## CdCr2VO6 (space group R3), ordered R3 structure with 12% unlike-atom pairs
DFT (PBEsol) results
net magnetization: 0.70 μ_B/atom

## CeAu2Ga2 (space group I4/mmm)
DFT (PBEsol) results
net magnetization: 0.16 μ_B/atom